PET-MAD-S 1.6 (machine-learned potential) predicts that aluminum substituting for gallium (AlGa) in cubic Ir7Ga [Fm-3m, no. 225] (1 in every 4 substituted) has a substitutional energy of -1.1 eV.
SOGGA11 predicts that aluminum substituting for arsenic (AlAs) (site 2 of 2) in tetragonal Ca8As5S [I-4, no. 82] (1 in every 10 substituted) has a substitutional energy of 1.7 eV.
SevenNet-l3i5 (machine-learned potential) predicts that Cd substituting for Zn in Sc4Co3Zn [P4/mmm] (1 in 4) has a substitutional energy of 0.3 eV.
HSE06 predicts that palladium substituting for nickel (PdNi) in orthorhombic Ir2NiCu2Al3 [Cmm2, no. 35] (1 in every 4 substituted) (remark: doubtful: it includes the strain energy of another functional's geometry) has a substitutional energy of -0.5 eV.
PBEsol gives sodium substituting for magnesium (NaMg) (next to 1 S and 3 Se) in monoclinic MgCdSSe [Cm, no. 8] (1 in every 8 substituted) a substitutional energy of 2.1 eV.
HSE06+D3(BJ) gives Na substituting for Ga (site 1 of 2) in gamma-GaSe [R3m] (1 in 14) (remark: doubtful: it includes the strain energy of another functional's geometry) a substitutional energy of 0.4 eV.
MACE-MPA-0 (machine-learned potential) predicts that cobalt substituting for chromium (CoCr) in triclinic Cr2Hf2C3 [P-1, no. 2] (1 in every 10 substituted) has a substitutional energy of 0.6 eV.
r2SCAN predicts that titanium substituting for nickel (TiNi) in B2 nickel monoaluminide [Pm-3m, no. 221] (1 in every 16 substituted) has a substitutional energy of 1.9 eV.
PBEsol predicts that zirconium substituting for yttrium (ZrY) in rhombohedral Y2Co3Ge [R-3m, no. 166] (1 in every 8 substituted) has a substitutional energy of -0.3 eV.
r2SCAN+D3(BJ)-ATM gives zinc substituting for aluminum (ZnAl) (site 2 of 2) in monoclinic BaAl4O7 [C2/c, no. 15] (1 in every 8 substituted) a substitutional energy of 6.7 eV.
r2SCAN gives bismuth substituting for selenium (BiSe) in tetragonal Ag2CdSnSe4 [I-42m, no. 121] (1 in every 20 substituted) a substitutional energy of 1.6 eV.
r2SCAN gives copper substituting for silver (CuAg) (site 1 of 2) in hexagonal Ag6InSb [P-6m2, no. 187] (1 in every 18 substituted) (remark: doubtful) a substitutional energy of 0.3 eV.
vdW-DF2 predicts that germanium substituting for tin (GeSn) (site 5 of 5) in trigonal ordered SnS1.8Se0.2 [P3m1, no. 156] (1 in every 15 substituted) (remark: doubtful: it includes the strain energy of another functional's geometry) has a substitutional energy of 0.9 eV.
HSE06 predicts that iron substituting for copper (FeCu) (site 1 of 2) in orthorhombic tricopper silicide (Cu3Si) [Pmmn, no. 59] (1 in every 24 substituted) (remark: doubtful: it includes the strain energy of another functional's geometry) has a substitutional energy of 0.4 eV.
LDA predicts that substitutional Bi on the Al site in Cr3Si-type AlMo3 (1/8 substitution) (remark: doubtful: it includes the strain energy of another functional's geometry) has a substitutional energy of 3.0 eV.
PBEsol predicts that platinum substituting for gold (PtAu) (next to 10 Au and 2 Ni) in cubic NiAu7 [Fm-3m, no. 225] (1 in every 28 substituted) has a substitutional energy of 0.0 eV.